First-principles data

With DFT-r2SCAN, we obtain for an extra Zn atom in amorphous MgAl2O4 (charge +2, mean over cells' lowest sites) (remark: a learned potential made the glass) a Bader charge on the Zn atom of 1.29 e and a net magnetic moment (spin) of 0 μB.
With r²SCAN on r²SCAN+rVV10 geometries, we obtain for a surface Zn atom (bonded to 3 O and F; 1.3 Å below the surface's top heavy atom; one of 6 alike) of fluorinated wurtzite ZnO(0001), with 5.6 bridging F per nm² (remark: the slab has an unscreened polarization field) a Zn Bader charge (ground state) of 1.30 e and a net Bader charge of the core-ionized zinc atom, core-hole charge included of 1.89 e.
With DFT-r2SCAN, we obtain for vacancy-mediated migration of Zn in nickel silicide NiSi (Pnma) (substitutional on the Si site, paired with a Si vacancy, b < a < c setting) a QTAIM charge of Zn in the ground-state configuration of 0.35 e, a local magnetic moment on Zn in the most stable configuration of 0.0 μB, a defect-induced volume change upon relaxation, lowest-energy state of -4.5 Å^3, a closest Zn-Ni contact in the lowest-energy structure of 2.40 Å and a closest Zn-Si contact in the lowest-energy structure of 2.64 Å.
Calculations on zinc on a boron site at a coherent twin boundary (CTB) on (111) in B1 N1 (F-43m) (ortho-twin, in the -1 charge state) with DFT-r2SCAN yield a Bader charge on Zn at the site closest to the fault plane of 1.14 e, a nearest-neighbor distance of Zn on the site nearest the fault plane of 1.817 Å, a Bader charge on Zn in the bulk-like region far from the fault of 1.14 e and a nearest-neighbor distance of Zn far from the fault of 1.815 Å.
With DFT-r2SCAN, we obtain for a W–Zn defect pair (W_{In}–Zn_{Ga}) in indium gallium zinc oxide InGaZnO4 (P2/m) (Ga and Zn ordered in rows, charge +2, on the In site with 6 O at 2.15 to 2.21 Å, atom: Zn with 5 O at 1.96 to 2.18 Å, part of the defect) a net Bader charge on Zn in the ground state of 1.34 e and a change in Zn Bader charge relative to the perfect crystal of 0.01 e.
Calculations on Zn (single atom) / free-standing pristine 1L 1T-PtSe2 (at its adsorption site) with r²SCAN+rVV10 yield a Bader charge on the Zn atom of 0.49 e, a Hirshfeld moment on Zn of 0.00 μB, a net magnetic moment (spin) of 0 μB and a closest Zn–Se distance of 2.55 Å.
Calculations on a Zn atom (in Cl3HfOZn; bonded to O, and to O of the surface) of the adsorbed product of the step Zn-O-H* + HfCl4 → Zn-O-HfCl3* + HCl (earlier: ZnMe2 binds at O-H and loses Me as CH4, then H2O replaces the grafted group's Me with OH, releasing CH4) on low-cristobalite SiO2 (101) facet terminated by single silanols at 4.9/nm² (at a coverage of 0.61/nm²) with r²SCAN on r²SCAN+rVV10 geometries (remark: the product may have lower forms) yield a Zn Bader charge (ground state) of 1.36 e, a net Bader charge of the core-ionized zinc atom, core-hole charge included of 1.99 e and a Bader electrons gained by the adsorbate upon core-hole creation (overestimates the charge transfer) of 0.23.
With DFT-r2SCAN, we obtain for Zn on Ga's site at the intrinsic stacking fault on (111) in GaAs (F-43m) (charge -1) a Bader charge on Zn at the site closest to the fault plane of 0.59 e, a nearest-neighbor distance of Zn on the site nearest the fault plane of 2.441 Å, a Bader charge on Zn in the bulk-like region far from the fault of 0.59 e and a nearest-neighbor distance of Zn far from the fault of 2.435 Å.
Calculations on single Zn atom on suspended 1H-MoS2 monolayer with a 21.8° 5-7 tilt grain boundary having S-S bonds (at its adsorption site) with r²SCAN+rVV10 yield a Bader charge on the Zn atom of 0.15 e, a Hirshfeld moment on Zn of 0.00 μB, a net magnetic moment (spin) of 0 μB and a closest Zn–S distance of 3.12 Å.
Calculations on Zn incorporated on the N sublattice in hafnium nitride HfN (Fm-3m) with DFT-r2SCAN yield a Bader charge on Zn of -1.80 e, a μ(Zn) of 0.0 μB, a trace of the relaxation volume tensor of 12.9 Å^3 and a nearest Zn–Hf separation of 2.40 Å.
With DFT-r2SCAN, we obtain for zinc on a copper site at a coherent twin boundary (CTB) on (111) in Cu (Fm-3m) a Bader charge on Zn at the site closest to the fault plane of 0.24 e, a nearest-neighbor distance of Zn on the site nearest the fault plane of 2.541 Å, a Bader charge on Zn in the bulk-like region far from the fault of 0.24 e, a nearest-neighbor distance of Zn far from the fault of 2.541 Å and a ΔV_rel at a site remote from the fault plane of 1.9 Å^3.
Calculations on an extra Zn atom in borosilicate glass with four B to 15 Si (charge 0, mean over cells' lowest sites) with DFT-r2SCAN (remark: the glass is a bond-switching model) yield a Bader charge on the Zn atom of 0.08 e and a net magnetic moment (spin) of 0 μB.
Calculations on interstitial Zn in a-SiCN:H with 39 at.% H (charge q = 0, average of all cells) with DFT-r2SCAN (remark: the glass is a bond-switching model) yield a Q_Bader(Zn) at the initial minimum of the migration path of 0.81 e, a net magnetic moment (spin) before the hop of 0 μB, a nearest-neighbour distance of Zn in the initial state of migration of 1.67 Å and a network deformation energy of the glass in the initial configuration of the diffusion hop of 4.24 eV.
With DFT-r2SCAN, we obtain for interstitial Zn in a-SiCN:H with 21 at.% H (charge 0 e, most stable site in each amorphous cell, cell-averaged) (remark: the glass is a bond-switching model; the guest binds to a flaw of the glass in some cells) a Bader charge on the Zn atom of 0.70 e and a net magnetic moment (spin) of 0 μB.
With r²SCAN on r²SCAN+rVV10 geometries, we obtain for a Zn atom (bonded to 2 C) of gaseous diethylzinc (ZnEt2) (isolated-molecule calculation) a Zn Bader charge (ground state) of 0.75 e and a net Bader charge of the core-ionized zinc atom, core-hole charge included of 1.30 e.
With DFT-r2SCAN, we obtain for Zn_Ru at the (0001) I1 stacking fault in Ru (P63/mmc) a Bader charge on Zn at the site closest to the fault plane of 0.31 e, a nearest-neighbor distance of Zn on the site nearest the fault plane of 2.684 Å, a Bader charge on Zn in the bulk-like region far from the fault of 0.32 e, a nearest-neighbor distance of Zn far from the fault of 2.661 Å and a ΔV_rel at a site remote from the fault plane of 0.3 Å^3.